Calculated properties

Compound & System & Theory & Remark & Thermochemical threshold energy at 0 K [eV] \\
\hline
the gas-phase dissociative electron attachment e⁻ + C2F5CH2OH → CF3CF2CH2 + OH⁻ & parent molecule: 2,2,3,3,3-pentafluoro-1-propanol & CCSD(T)//ωB97X-D3(BJ) & not checked against measurements & 2.20 \\
the gas-phase dissociative ionization e⁻ + Mg(iPr)2 → Mg(iPr) + iPr⁺ + 2 e⁻ & - & CCSD(T)//ωB97X-D3(BJ) & not checked against measurements & 9.56 \\
gas-phase DEA channel Sc(OAc)3 + e⁻ → Sc(OAc)2 + OAc⁻ & - & PBE0-D3(BJ)//ωB97X-D3(BJ) & not checked against measurements & 2.50 \\
gas-phase dissociative electron attachment e⁻ + Ti(OMe)4(SMe2) → Ti(OMe)3(SMe2)⁻ (as loosely held pieces) + OCH3 & - & PBE0-D3(BJ)//ωB97X-D3(BJ) & not checked against measurements & 3.87 \\
gas-phase dissociative ionization e⁻ + Ti(NHtBu)(OMe)3 → Ti(OMe)3⁺ + NHtBu + 2 e⁻ & - & r2SCAN-D4//ωB97X-D3(BJ) & not checked against measurements & 9.72 \\
gas-phase dissociative ionization e⁻ + AsMe2(OiPr) → AsMe(OiPr)⁺ + CH3 + 2 e⁻ & - & r2SCAN-D4//ωB97X-D3(BJ) & not checked against measurements & 9.60 \\
gas-phase dissociative ionization e⁻ + W(CO)4(py) → W(CO)3(py)⁺ + CO + 2 e⁻ & py: pyridine & B2GP-PLYP-D3(BJ)//ωB97X-D3(BJ) & not checked against measurements & 8.88 \\
gas-phase dissociative ionization e⁻ + SbMe2Ph → SbMe2⁺ + Ph + 2 e⁻ & - & B2GP-PLYP-D3(BJ)//ωB97X-D3(BJ) & not checked against measurements & 10.50 \\
the gas-phase ion-pair formation e⁻ + Mn(SiH3)(CO)4 → Mn(CO)4⁺ + SiH3⁻ + e⁻ & - & ωB97M-V//ωB97X-D3(BJ) & not checked against measurements; far from the other functionals; a ground state's spin is unsure & 7.68 \\
gas-phase dissociative ionization e⁻ + Sc(NH2)(OiPr)2 → Sc(NH2)(OiPr) + OiPr⁺ (rearranged) + 2 e⁻ & - & PBE0-D3(BJ)//ωB97X-D3(BJ) & not checked against measurements & 10.53 \\
gas-phase dissociative electron attachment e⁻ + CrCp(CO)(NO) → CrCp(CO) + NO⁻ & - & r2SCAN-D4//ωB97X-D3(BJ) & not checked against measurements & 2.15 \\
gas-phase dissociative electron attachment e⁻ + MnCp(CO)(NH3) → Mn(CO)(NH3) + Cp⁻ & - & r2SCAN-D4//ωB97X-D3(BJ) & not checked against measurements; a ground state's spin is unsure & 1.94 \\